Calculated properties

At the r2SCAN on r2SCAN+rVV10 geometries level, an F atom (no bond to the surface; accepting an H bond from O) of reacted NF3 (split into FNO (with O from the slab, with no bond to the surface) and 2 × F (on Hf)) on hydroxylated (-111) surface of monoclinic HfO2 (2.3 terminal OH/nm², 2.3 bridging OH/nm², 2.3 H2O/nm²) (coverage 0.76 per nm²) (remark: other products may be lower) shows a Bader charge of F (ground state) of -0.51 e.